We ran r²SCAN on CsReF8 (space group P4/nmm, no. 129) and found that its ΔHf is -2.49 eV atom⁻¹.